First-principles data

DFT-r2SCAN gives antiperovskite Mn3NiN in Pm-3m (remark: has imaginary modes; without LO-TO splitting) a highest optical phonon frequency at Γ of 668 1/cm. DFT-r2SCAN predicts that Mn6Sn6Zr in P6/mmm, No. 191 (remark: without LO-TO splitting) has a highest optical phonon frequency at Γ of 270 1/cm. DFT-r2SCAN gives Bi6O12Se in R-3, No. 148 (remark: without LO-TO splitting) a highest optical phonon frequency at Γ of 667 1/cm. DFT-r2SCAN gives BaSc2O(BO3)2 in R32 (remark: without LO-TO splitting) a highest optical phonon frequency at Γ of 1240 1/cm. DFT-r2SCAN predicts that AsBaO3 in P1, No. 1 (remark: without LO-TO splitting) has a highest optical phonon frequency at Γ of 864 1/cm. PBEsol+U gives NbO4Ti in I41md, No. 109 (remark: without LO-TO splitting) a highest optical phonon frequency at Γ of 809 1/cm. DFT-r2SCAN predicts that CaZnAsF in P4/nmm (remark: without LO-TO splitting) has a highest optical phonon frequency at Γ of 314 1/cm. DFT-r2SCAN gives H6PtSr2 in Cmce, No. 64 (remark: without LO-TO splitting) a highest optical phonon frequency at Γ of 2056 1/cm. DFT-r2SCAN gives Ca3N3Nb in Cmcm, No. 63 (remark: without LO-TO splitting) a highest optical phonon frequency at Γ of 772 1/cm. r2SCAN+rVV10 predicts that SeS2 in C2 (remark: without LO-TO splitting) has a highest optical phonon frequency at Γ of 438 1/cm. DFT-r2SCAN gives MgZnSeS in P3m1 (remark: without LO-TO splitting) a highest optical phonon frequency at Γ of 349 1/cm. DFT-r2SCAN predicts that N12OP6Zn4 in I-43m, No. 217 (remark: without LO-TO splitting) has a highest optical phonon frequency at Γ of 1125 1/cm. DFT-r2SCAN predicts that AsMgPSi in Cc, No. 9 (remark: without LO-TO splitting) has a highest optical phonon frequency at Γ of 470 1/cm. r2SCAN+rVV10 predicts that AgGeInTe4 in I-4, No. 82 (remark: without LO-TO splitting) has a highest optical phonon frequency at Γ of 229 1/cm. r2SCAN+rVV10 predicts that NaB3H8 in Pmn21 (remark: without LO-TO splitting) has a highest optical phonon frequency at Γ of 2545 1/cm. r2SCAN+U gives F6FeLiSr in P21/c, No. 14 (remark: without LO-TO splitting) a highest optical phonon frequency at Γ of 599 1/cm. DFT-r2SCAN predicts that Gd4O12Zr3 in P-1, No. 2 (remark: without LO-TO splitting) has a highest optical phonon frequency at Γ of 708 1/cm. r2SCAN+rVV10 gives Cu2Ga2SeTe3 in C2, No. 5 (remark: without LO-TO splitting) a highest optical phonon frequency at Γ of 227 1/cm. DFT-r2SCAN gives AgIn2F7 in R-3m (remark: without LO-TO splitting) a highest optical phonon frequency at Γ of 575 1/cm. DFT-r2SCAN predicts that FLaO4Se in C2/m, No. 12 (remark: without LO-TO splitting) has a highest optical phonon frequency at Γ of 931 1/cm. DFT-r2SCAN gives HgMgS2 in Cm, No. 8 (remark: without LO-TO splitting) a highest optical phonon frequency at Γ of 344 1/cm. r2SCAN+U predicts that Ca2CrMnO6 in P-1, No. 2 (remark: without LO-TO splitting) has a highest optical phonon frequency at Γ of 757 1/cm. r2SCAN+rVV10 predicts that CaP2Sn2 in P63/mmc, No. 194 (remark: has imaginary modes; without LO-TO splitting) has a highest optical phonon frequency at Γ of 333 1/cm. DFT-r2SCAN gives CuScSnSe2S in Cmcm (remark: has imaginary modes; without LO-TO splitting) a highest optical phonon frequency at Γ of 271 1/cm.